## YScNb₂Ge₂ in No. 99, Sc_Y× defect, 24-atom simulation cell
SCAN results
DOS near EF (about ±0.4 eV): 0.748 states/eV per atom

## NaBa₃Ta₂O₉ in No. 164, Vac_Ba× defect (site 1 of 2), 30-atom supercell, elemental reference states
HSE06 results
remark: doubtful: it includes the strain energy of another functional's geometry
defect formation enthalpy ΔHf: 8.3 eV